Computed values

Compound & Space group & System & Method & Remark & Result \\
\hline
MnCo & Pm-3m, No. 221 & biaxial ε_∥ = +3.6%, (110) plane & MACE-MPA-0 (machine-learned potential) & without LO-TO splitting & top zone-centre optical mode 219 cm-1 \\
CsZnTlF4 & I4mm, No. 107 & - & LDA & - & theoretical E_g (direct) 4.284 eV \\
Ca4BiS2I & I4/mmm, No. 139 & - & r2SCAN & - & crystal density 4.034 g/cm^3; mean nearest-neighbor separation 3.031 Å; lattice parameter a 6.113 Å; lattice parameter c 12.34 Å; mean S-site bond distance (CN = 6) 3.067 Å \\
InGa2Al3P6 & P-4m2 & - & LAK & - & electron effective mass 0.54 m0 \\
RbIn2TlSe4 & P-6m2, No. 187 & biaxial ε_∥ = +2%, (10-10) plane & PBEsol & doubtful & static dielectric constant ε_0 22 \\
Ga2Al2BSb5 & R3m & - & r2SCAN & - & crystal density 5.000 g/cm^3; mean nearest-neighbor separation 2.545 Å; lattice parameter a 4.235 Å; lattice parameter c 52.14 Å; avg. 1NN shell distance (Sb site) 2.597 Å \\
ZnAl2SnN4 & I-4, No. 82 & - & HSE06 & - & electron effective mass 0.24 m0 \\
K2CaH3F & Immm, No. 71 & biaxial ε_∥ = -1%, (001) plane & PBEsol+D4 & - & strain energy 0.888 meV per atom; mean in-plane stress σ_∥ (positive = tensile) -0.778 GPa \\
GaAlSe3 & Cc, No. 9 & - & PET-OMAD-S (machine-learned potential) & - & bulk modulus B 31 GPa \\
YPt2Cu & P4/mmm, No. 123 & lattice parameters set to YPt2Pd values & r2SCAN & - & intrinsic resistivity at 300 K 12 μΩ-cm \\
GaAl4N5 & I4/m, No. 87 & - & PET-OMat-S+D3(BJ) (machine-learned potential) & - & V/N 8 Å³/atom \\
InGa2BP4 & R3m, No. 160 & biaxial ε_∥ = -0.5%, (0001) plane & r2SCAN & - & lattice strain perpendicular to the (0001) planes 0.209 % \\
BaYPd2Al4 & Amm2 & - & HSE06 & - & lowest ω_opt(Γ) (< 0 if imaginary) 73.59 cm-1 \\
YScPdCu & F-43m, No. 216 & - & HISS & - & D(E) averaged from about 0.2 eV below to about 0.2 eV above E_F 0.553 states/eV per atom; average band velocity magnitude at E_F 6.649 10⁵ m/s; arithmetic mean of the Voigt and Reuss shear moduli 26.37 GPa; E_Hill 72.14 GPa; c11 141.5 GPa; c12 65.61 GPa \\
In2C3N6 & C2/m & +3% uniaxial strain along [100], other dimensions held & GW (G0W0@r2SCAN) & - & theoretical E_g 2.6 eV \\
YCd2SbO6 & R3 & on the lattice of YCd2BiO6 & HISS & - & lowest ω_opt(Γ) (< 0 if imaginary) 85.33 cm-1 \\